Sr2CaNi3Si6 (C2/m); DFT (r2SCAN); mean atomic volume 18 A^3/atom